First-principles data

Cu2Ag2AsO6 [C2/m] was studied in r2SCAN, where its ΔHf equals -0.75 eV/atom.
VZrSi [I4/mmm] was studied in r2SCAN, where its perceptual lightness L* equals 78, its a* equals 1, its b* coordinate in CIELAB colour space equals 3 and its chroma (C*ab) equals 3.
Within r2SCAN+rVV10 shifted to the HSE06 gap, ordered WTe0.5Se0.5S [P3m1] is found to have an energy at which direct absorption first reaches 10 per micrometre of 1.77 eV, a coefficient of direct absorption for 589 nm light of 20 per μm and a η_max of an ideal 0.5 μm thick solar cell (direct transitions only) of 0.8 %.
Within r2SCAN+U, RbCoS2O8 [C2/m] is found to have a shortest S–O bond length of 1.45 Å, a shortest Co–O bond length of 1.97 Å and a shortest Rb–O bond length of 2.97 Å.
BaReCl6 [R-3] was studied in r2SCAN+rVV10, where its electron effective mass m* equals 4.30 m₀.
Within r2SCAN+rVV10, Sn5Ti3S12 [Pm] is found to have a dE_g/dP of -83.1 meV/GPa, a computed V(dE_g/dV) of 2.73 eV, a computed change in the smallest direct energy gap per unit volumetric strain of 2.77 eV and a bulk modulus (K) of 32.8 GPa.
In2Au2Pd3 [R-3m] was studied in r2SCAN, where its atomic volume equals 17.5 Å³ per atom.
ErCuTe2O6Br [P21/c] was studied in r2SCAN, where its energy separation to the next valence band of the same spin equals 0.00 eV.
Within r2SCAN, TiNpLiS4 [Imma] is found to have a S 3p-band center vs. EF (occupied states) of -3.32 eV.
Within r2SCAN, YPdSi [Pmmn] is found to have a shortest Pd–Si bond length of 2.50 Å, a shortest Y–Pd bond length of 2.90 Å and a shortest Y–Si bond length of 2.96 Å.
Within r2SCAN, Be13Mg [Fm-3c] is found to have a main component Vzz of the EFG tensor at Mg of 0.00 ×10²¹ V/m².
Bi2HoO4I [P4/mmm] was studied in r2SCAN, where its modulus of rigidity equals 42.5 GPa, its E-modulus equals 107 GPa, its Poisson's ratio (μ) equals 0.26, its density ρ equals 8.75 g/cc, its bulk modulus (K) equals 67.3 GPa and its universal anisotropy index A^U equals 1.3.
Within r2SCAN, InEu [P4/mmm] is found to have a 5d orbital population per Eu atom (occupied states) of 1.6, a Eu 5d-band center vs. EF (occupied states) of -2.37 eV, a 4f orbital population per Eu atom (occupied states) of 6.8, a Eu 4f-band center vs. EF (occupied states) of -0.46 eV, a 5s orbital population per In atom (occupied states) of 1.2 and an In 5s-band center vs. EF (occupied states) of -5.39 eV.
CuNiSb4 [P21/c] was studied in r2SCAN, where its average Bader charge of Ni equals -0.28 e, its average Bader charge of Cu equals -0.13 e and its average Bader charge of Sb equals 0.10 e.
Within r2SCAN+U+rVV10, MnMg2Tl3Cl9 [P-3m1] is found to have a shortest Mg–Cl bond length of 2.47 Å, a shortest Mn–Cl bond length of 2.50 Å and a shortest Tl–Cl bond length of 3.50 Å.
Within GW (G0W0@r2SCAN), CdCl2-type CdBr2 is found to have a computed minimum direct band gap of 5.02 eV, a renormalisation factor Z at the valence-band maximum of 0.79, a Z factor at the conduction band edge of 0.83, a computed band gap with SOC of 4.73 eV and a computed spin-orbit-corrected direct band-gap energy of 4.86 eV. Measurements on CdBr2 (R-3m) find a band gap of 4.5 eV.